{"formula": "Sc on Hf's site near the interface of monoclinic HfO2(001) on amorphous SiO2", "case": "in monoclinic HfO2, 1.1 Å from interface 2, at a 7-O coordinated site", "xc": "HISS", "remark": "one site in one model; shallow levels aren't counted", "lowest-formation-energy charge state at the VBM of monoclinic HfO2 [e]": 1, "stable charge state for a Fermi level at the conduction band bottom of monoclinic HfO2 [e]": -1}